Computed values

[PBEsol] BaHf(BO3)2 (space group R-3c): E_f = -3.02 eV per atom
[r2SCAN] GdInSe2 (space group R-3m): total magnetic moment per atom = 0.00 μB per atom
[r2SCAN+rVV10] SnInCuS₄ thiospinel (space group Imma): cell volume per atom = 20.5 Å3/atom
[ensemble Monte Carlo (on r2SCAN's valleys corrected by HSE06)] beta-PtO2 (space group Pnnm) (remark: still rising where the simulation ends): maximum of the electron velocity–field curve = 0.56 10⁷ cm/s
[r2SCAN+rVV10] AuRbS₃ (space group C2/c): modulus of rigidity (G) = 6 GPa, Young modulus = 17 GPa
[r2SCAN] iridarsenite (IrAs2) (space group P21/c): calculated band gap = 0.91 eV; vs experimental value: optical gap 1.0 eV (298 K, approximate)
[Boltzmann equation in r2SCAN, with Te's mass set to 45] Sc₂SiTe (space group R-3m), temperature: 300, mass of: Te, mass: 45.0: mean phonon Γ/ω at room temperature (r2SCAN BTE, atomic mass of one species altered) = 0.60 %, share of κ_lat due to interband phonon tunnelling at room temperature (r2SCAN, Boltzmann equation, mass substitution on one element) = 1.00 %, four-phonon contribution to the total scattering rate of heat-carrying phonons at room temperature with one element's mass modified (BTE, r2SCAN) = 13.0 %, phonon MFP at 50% κ_L accumulation at room temperature from the r2SCAN BTE with the atomic mass of one element modified = 33.4 nm
[r2SCAN, for the best-conducting or the mean polarisation] Al₃Ba₃Si₂ (space group Cmcm) (remark: above a zero of ε1 at 0.69 eV that is too damped to count): energy of the lowest-lying plasmon mode for the most conducting or the mean polarization = 10.85 eV